Calculations on a (11-20)-oriented surface of Y3AuZn2 (space group P-3m1, No. 164) (5.0 Å thick layer) with r²SCAN yield a mean distance to the nearest neighbour of 2.905 Å, a distance between the film's outermost nuclei of 2.652 Å and a shortest distance between two atoms of 2.850 Å.
Calculations on a thin film exposing the (010) face of HgGa2Se2 (~9 Å slab cut parallel to {11-20} of the hexagonal parent structure, with Te occupying the outermost Se sites) with WC yield an electron affinity of 4.21 eV.
Calculations on a neutral aluminum-site vacancy in MnCrAlO4 spinel (space group Imma, No. 74) (28-atom supercell) with PBEsol yield a calculated widest gap near the Fermi level of 0.924 eV and a calculated gap between filled and empty levels of 0.000 eV.
Calculations on CuAgCdSiTe4 (space group C2, No. 5) with HSE06 yield a volume of 29.9 Å³ per atom.
With PBEsol+D3(BJ), we obtain for the neutral gallium self-interstitial in Ga2AlPAs2 (space group C2, No. 5) (48-atom supercell, referenced to the pure elements) (remark: doubtful: it includes the strain energy of another functional's geometry) a defect formation energy of 2.44 eV.
With HSE12, we obtain for HfZr4PtS12 (space group C2/m, No. 12) a calculated band gap of 1.99 eV.
Calculations on a (110)-oriented surface of Ti3Rh2Pd (space group P4/mmm, No. 123) (4.1 Å thick layer) with r2SCAN+SOC yield a density of states within about 0.2 eV of the Fermi level of 1.105 states/eV per atom.
Calculations on ScHCl (space group R-3m, No. 166) with HSE06+D3(BJ) yield a density of states within about 0.4 eV of the Fermi level of 0.179 states/eV per atom.
Calculations on a neutral N interstitial in SrPtGa (space group P-6m2) (24-atom cell) with r²SCAN yield a largest shift of a host atom of 0.324 Å.
With r²SCAN, we obtain for a neutral B vacancy in KBO2 (space group R-3c) (48-atom cell) (remark: doubtful) a calculated widest gap near the Fermi level of 2.584 eV.
Calculations on a (001)-oriented surface of LiScSi2O6 clinopyroxene (space group C2/c, No. 15) (10.1 Å thick layer) with HSE06 yield a calculated smallest direct gap of 4.745 eV.
Calculations on a vanadium-on-aluminum substitution (next to 1 N) in Al6C3N2 (space group R-3m, No. 166) (substitution level 1/24) with r2SCAN+rVV10 (remark: doubtful: the moment doesn't fit the electron count, so bands are partly filled on this k-mesh) yield a net spin moment of the cell of 2.25 μB and a largest spin moment on one atom of 1.524 μB.
Calculations on Y7LuAsP3Te4 (space group Cm) (close pair) with PBEsol (remark: doubtful: the reference from which the result counts may be unsound) yield an interaction energy of the pair (negative for attraction) of 0.003 eV.
With r²SCAN, we obtain for Cu substituting for Au in CaYAuAg (space group F-43m) (1 in 8) a lattice constant a of 7.200 Å, a mean distance from the doped site to its 8 nearest neighbours of 3.108 Å and a change in volume per atom of -0.299 %.
Calculations on MgPb3SnS5 (space group R3m, No. 160) with PET-MAD-S 1.6 (machine-learned potential) yield a volume of 24.5 Å³ per atom.
Calculations on the (100) surface of Ca2Cu3O5 (space group Cmmm) (7.7 Å film) with r²SCAN yield a work function of 4.59 eV.